First-principles data

At the PBEsol at r²SCAN's lattice level, silicon incorporated on the antimony sublattice neighboring tellurium incorporated on the antimony sublattice in zinc blende GaSb [F-43m, no. 216] (Cs geometry, charge q = 0) shows a mean bond length d_Si–Ga from the defect Si to its 4 nearest Ga atoms (64-atom host supercell, 1×1×1 k-mesh) of 2.429 Å.